## Al at the coincidence interface of Cu(111) with O-terminated α-Al2O3(0001), most stable interstitial site, one solute atom per 0.72 nm², matched at 13:4 surface cells, rotated by 13.9°, Al2O3 strained by -4.2% and -4.2%
r2SCAN results
remark: not checked against measurements; an idealized interface, with no sites tried inside the Al2O3; it has slipped into the other material's first layer; the host has moments that may be an artifact; the boundary rebuilt around the solute
segregation energy relative to a substitutional site in bulk Cu (negative = favorable segregation): -5.30 eV

## Cu(111)/bcc Ta(110) CSL heterointerface containing Rh, one solute atom per 0.78 nm², matched at 14:10 surface cells, rotated by 10.2°, Ta strained by 3.1% and -2.7%
PBEsol results
remark: not checked against measurements; an idealized interface, with no sites tried inside the Ta
segregation energy at the most stable site, relative to a substitutional site in bulk Cu (negative = favorable segregation): -0.85 eV

## Cu(Si) Σ11 (332)/[1-10] symmetric tilt grain boundary, fcc Cu host with Si at the boundary, one solute atom per 1.20 nm²
r2SCAN results
remark: this method missed its lab check
segregation energy at the most stable site, relative to a substitutional site in bulk Cu (negative = favorable segregation): -0.21 eV

## Be segregant at the coincidence interface between Cu(111) and β-Si3N4(0001), substituting on the most compressed Cu site, one solute atom per 0.50 nm², matched at 9:1 surface cells, rotated by 0°, Si3N4 strained by -0.3% and -0.3%
r2SCAN results
remark: not checked against measurements; an idealized interface, with no sites tried inside the Si3N4
segregation energy relative to a substitutional site in bulk Cu (negative = favorable segregation): 0.04 eV

## tungsten at the coincidence interface of copper (111) with silicon-terminated 3C-SiC(111), one solute atom per 0.72 nm², matched at 13:9 surface cells, rotated by 13.9°, SiC strained by -1.4% and -1.4%
RPBE results
remark: not checked against measurements; an idealized interface, with no sites tried inside the SiC
segregation energy at the most stable site, relative to a substitutional site in bulk Cu (negative = favorable segregation): -1.05 eV

## interfacial Ta at coincident Cu(001)/TiN(001), one solute atom per 0.83 nm², matched at 13:9 surface cells, rotated by 33.7°, TiN strained by 1.5% and 1.5%
r2SCAN results
remark: not checked against measurements; an idealized interface, with no sites tried inside the TiN
segregation energy at the most stable site, relative to a substitutional site in bulk Cu (negative = favorable segregation): -1.45 eV